- an isolated pair of neutral Cs and Hf atoms, lowest electronic state found, head-on collision, by centre-of-mass energy: scalar-relativistic ωB97M-V (remark: not checked against measurements) distance of closest approach (at 300 eV) 1.009 Å, distance of closest approach (at 1000 eV) 0.749 Å, distance of closest approach (at 3000 eV) 0.552 Å
- diamond cubic Si, C–Al complex (C_i–Al_Si), ground-state structure at each charge state q: DD-r²SCAN lowest principal value of the elastic dipole (positive if it expands the crystal) (charge 0) -4.1 eV, middle principal value of the elastic dipole (positive if it expands the crystal) (charge 0) 9.9 eV, highest principal value of the elastic dipole (positive if it expands the crystal) (charge 0) 15.8 eV
- tetragonal O3PbTi, Hf at the Ti position, chemical potentials referenced to the elemental phases: r²SCAN with HSE06 band edges (remark: not checked against measurements) formation energy with Fermi level in mid gap -0.81 eV, most stable charge with Fermi level in mid gap 0.00 e
- reaction Mo(N(CH3)2)2* → Mo(CH3NCH2)(N(CH3)2)* + H* on Mo(321): r²SCAN+rVV10//rev-vdW-DF2 (remark: this method puts whole depositions too far uphill) reaction energy (each species adsorbed separately) -1.00 eV
- one W atom on suspended single-layer 1H-MoSe2 containing one Mo vacancy, landing site, 80 atoms in the sheet supercell: HSE06+rVV10 on r²SCAN+rVV10 geometries highest filled level relative to the vacuum (on the atom's side) -5.80 eV, lowest empty level relative to the vacuum (on the atom's side) -3.87 eV
- Y-doped wurtzite AlN with Y on 33.3% of cation sites, film orientation (0001), -1% biaxial strain, single quasi-random Al32Y16N48 supercell, mono-domain: r²SCAN+rVV10 (remark: this method missed its lab check) piezoelectric constant d33,f of a clamped film (along its normal) 7.96 pm/V
- vapor-phase conversion of SiH(CH3)3 and OH into Si(CH3)3 and H2O by an abstraction mechanism: r²SCAN-D4//ωB97X-D3(BJ) reaction enthalpy at 298 K -101.3 kJ/mol
- first transition state in the aqueous oxidation of the Si-Si bond of Si(GeH3)(SiH3)(OH)-SiH3 (a cluster model of SiGe) by peracetic acid, 3 further explicit waters, etchant at 1 mol/L, multistep oxidation; at this point: Si-O forms and 2 H transfers: ωB97M-V/SMD//B3LYP-D4 Si-Si Wiberg bond order (bond to the leaving group) 0.93, intrinsic atomic orbital charge on the central Si 0.65 e, intrinsic atomic orbital charge on the leaving Si 0.33 e, Si-O Wiberg bond order (forming bond) 0.24
- the gas-phase dissociation AuMe2 → AuMe + CH3: r²SCAN-D4//ωB97X-D3(BJ) (remark: not checked against measurements) bond dissociation energy at 0 K 1.15 eV
- gaseous InMe2(OPh): PBE0-D3(BJ) In-C distance (centre to ligand) 2.133 Å, In-O distance (centre to ligand) 2.039 Å, intrinsic atomic orbital charge on the central In 1.12 e, Bader charge on the central In 1.39 e
- CH3CH2CH2N(CH3)CH3* → CH3CHCH2N(CH3)CH3* + H* on the Al-terminated θ-CuAl2(001) surface: RPBE//rev-vdW-DF2 (remark: not checked against measurements) reaction energy (each species adsorbed separately) 0.15 eV
- orthorhombic Au2Sr [Imma], r²SCAN geometry, a < b < c setting: r²SCAN+SOC + Boltzmann transport with a constant mean free path (remark: the same calculation in r2SCAN missed its lab check) ordinary weak-field Hall coefficient at 295 K (negative if electron-like) (field along a) -3.81 ×10⁻¹⁰ m³/C, ordinary weak-field Hall coefficient at 295 K (negative if electron-like) (field along b) -1.45 ×10⁻¹⁰ m³/C, ordinary weak-field Hall coefficient at 295 K (negative if electron-like) (field along c) -3.98 ×10⁻¹⁰ m³/C, ordinary weak-field Hall coefficient at 295 K (negative if electron-like) (averaged over directions) -3.08 ×10⁻¹⁰ m³/C